spinel ZnAl2S4 was studied in r2SCAN, where its conduction-band effective mass equals 0.44 m_0. La3Si2O8F [C2/c, No. 15] was studied in r2SCAN, where its conduction-band effective mass equals 5.30 m_0.